DFT results

compound, space group, system, method, remark, result
shorted MFM stack of IrAl(110)/o-ZrO2(001) (Pca21)/IrAl(110), -, "8 cation monolayers, single-domain state, abrupt contacts to CsCl-type IrAl strained onto the film, P defined relative to centrosymmetric cubic fluorite", r²SCAN+rVV10, this method missed its lab check; includes any change in the interface's bonding, change in the electron barrier on polarization switching (pointing away from the electrode minus toward it) -0.39 eV; effective screening length -0.029 Å
h-boron nitride, "P63/mmc, no. 194", "Mg_B–N_B complex, at the measured lattice, charge +2, spin 1/2, about C1 symmetry, nucleus: B with 3 N at 1.43 to 1.46 Å, 1.43 Å from the atom with the most spin", HSE06, -, quadrupole coupling eQVzz/h of ¹¹B 3.66 MHz; field-gradient asymmetry η 0.13; net spin on the atom (in its Voronoi cell) 0.007 electrons; net s spin on the atom (in its PAW sphere) -0.003 electrons; net p spin on the atom (in its PAW sphere) -0.001 electrons
alpha-aluminum oxide, -, "Tc_Al, charge +3, spin 1/2, about C1 symmetry, nucleus: O with 1 Tc at 1.85 Å and 3 Al at 1.93 to 2.13 Å, 1.85 Å from the atom with the most spin", r²SCAN on HSE06 geometries, "the sign means little, as η is near 1", quadrupole coupling eQVzz/h of ¹⁷O 3.24 MHz
4H-silicon carbide, "P63mc, no. 186", "Be_Si–Ga_Si complex, 4H polytype, charge 0, spin 1/2, on the hexagonal site of Si and the hexagonal site of Si, about C1 symmetry, nucleus: C with 3 Si at 1.85 to 1.87 Å and 1 Be at 1.89 Å, with the most spin", DD-PBE0 on HSE06 geometries, not fully relaxed; probably depends on the cell's size, isotropic ¹³C hyperfine coupling a 12.7 MHz; axial ¹³C hyperfine coupling b (A∥ = a + 2b) 14.1 MHz; net spin on the atom (in its Voronoi cell) 0.137 electrons
single Co adatom on Ru(0001) with Bi in a quarter of its top layer, -, -, RPBE, "not checked against measurements; the adatom is metastable, as it's lower once it enters or rearranges the surface; the clean slab's structure differs between functionals; the added element's arrangement is assumed", hopping diffusion barrier in the easiest direction 0.844 eV; barrier for exchange with a surface atom 0.601 eV
monoclinic hafnia, -, "Nb_Hf–F_i complex, most stable geometry for each charge state", DD-r²SCAN, not checked against measurements, relaxation volume (charge 0) -0.4 Å³; slope of the formation energy with tensile biaxial strain in the (001) plane (charge 0) 104 meV/%; slope of the formation energy with tensile strain under uniaxial stress along [100] (charge 0) 43 meV/%
Ga at an Ru site in a-Ru37Ta37N26, -, mean value over the sites sampled, RPBE on r²SCAN geometries, not checked against measurements; a learned potential made the glass; some hops end in hardly any well; only 1 site gave a value; sites were chosen for an easy hop of the host's atom, barrier to hop into a neighbouring Ru vacancy 0.71 eV
gas-phase OA reaction Ir(hfac)(CO) + H2O ⟶ IrH(hfac)(OH)(CO), -, hfac: hexafluoroacetylacetonate, transition-state theory with Eckart tunneling on r²SCAN-D4//ωB97X-D3(BJ), "the same calculation in ωB97M-V missed its lab check on rates; overstated, as the saddle lies below the reactants; may be far slower at low pressure", "log10 of the rate constant in cm³ molecule⁻¹ s⁻¹ (100 °C, high-pressure limit) -9.3; log10 of the rate constant in cm³ molecule⁻¹ s⁻¹ (200 °C, high-pressure limit) -9.2; log10 of the rate constant in cm³ molecule⁻¹ s⁻¹ (300 °C, high-pressure limit) -9.2; log10 of the rate constant in cm³ molecule⁻¹ s⁻¹ (400 °C, high-pressure limit) -9.2"
Si–H oxidation in Si(SiH3)F2–H (Si model cluster) by ClO⁻(aq), -, "extra explicit H2O: 3, etchant: 1 mol/L, reaction type: multistep oxidation", PBE0-D3(BJ)/SMD//B3LYP-D4, this method missed its lab check, "Gibbs energy of the reactant complex relative to the separated reactants (25 °C) 31.7 kJ/mol; Gibbs energy of the intermediate relative to the separated reactants (adduct, 25 °C) -13.3 kJ/mol; Gibbs energy of the second transition state relative to the separated reactants (H-O forms, Si-H breaks and O-Cl breaks, 25 °C) 23.7 kJ/mol; Gibbs energy of the product complex relative to the separated reactants (25 °C) -412.2 kJ/mol"
Mg_1 on Pd(100), -, -, PBEsol, -, energy change on exchange with a surface atom 0.175 eV
amorphous gallium zinc oxide with an atomic Ga:Zn ratio of 1:2, -, "Ga atom (bonded to 5 O; 2.40 Å from the defect) at interstitial H (charge +1; as a hydroxyl; nearest metals Ga at 2.4 Å, Zn at 2.5 Å, Zn at 2.6 Å, Zn at 2.8 Å and Ga at 2.9 Å)", HSE06 on r²SCAN geometries, such values missed their lab check; a learned potential made the glass; includes a lasting rearrangement of the glass, quadrupole coupling C_Q of ⁷¹Ga -13.3 MHz
CH3I* on Al-terminated Ni2Al3(10-11), -, -, optB88-vdW//rev-vdW-DF2, the same calculation in rev-vdW-DF2 missed its lab check on binding energies, harmonic free energy of adsorption at 10 Pa (200 °C) 0.35 eV; harmonic free energy of adsorption at 10 Pa (300 °C) 0.56 eV; harmonic free energy of adsorption at 10 Pa (400 °C) 0.77 eV
aqueous Si–N bond cleavage in Si(OH)3-NHSi(OH)3 (Si3N4 cluster model) by H2O with the assistance of NH3, -, "3 additional explicit water molecules, 1 M etchant, associative mechanism", ωB97M-V/C-PCM//B3LYP-D4, this method missed its lab check, Gibbs energy of the product complex relative to the separated reactants (25 °C) -13.4 kJ/mol
the first transition state in the aqueous cleavage of the Hf-O bond of Hf(OH)3-OTi(OH)3 (a cluster model of doped or mixed HfO2) by HCl, -, "3 further explicit waters, etchant at 1 mol/L, its parts already together, a path on which the metal first binds the new group; at this point: Hf-Cl forms", B3LYP-D4/C-PCM, -, magnitude of the imaginary frequency 63 cm-1; angle between the forming bond and the bond to the leaving group 65 degrees
amorphous In-Zn oxide (In:Zn = 1:3), -, "O atom (neighbours Zn at 1.93 Å (which has 4 O), In at 2.07 Å (6 O), In at 2.12 Å (6 O)), defect-free, quenched sample 5, 1 eV broadening, energy scale calibrated to ZnO's measured peak", LAK with a full core hole on r²SCAN geometries, not checked against measurements; a learned potential made the glass, peak cross-section of the O K-edge absorption (1st of 5 peaks) 1.00 Mb; peak cross-section of the O K-edge absorption (2nd of 5 peaks) 0.71 Mb; peak cross-section of the O K-edge absorption (3rd of 5 peaks) 0.55 Mb; peak cross-section of the O K-edge absorption (4th of 5 peaks) 0.41 Mb; peak cross-section of the O K-edge absorption (5th of 5 peaks) 0.37 Mb
Si-Ge bond breaking by H2O in the water-solvated SiH2(GeH3)-GeH3 cluster model of SiGe, -, "neat H₂O, direct path not via an adduct, 2 added explicit H₂O", PBE0-D3(BJ)/SMD//B3LYP-D4, this method missed its lab check, "Gibbs energy of the reactant complex relative to the separated reactants (25 °C) 16.1 kJ/mol; Gibbs energy of the intermediate relative to the separated reactants (with the bond broken and a new group on the center, 25 °C) 105.8 kJ/mol; Gibbs energy of the product complex relative to the separated reactants (25 °C) -17.5 kJ/mol"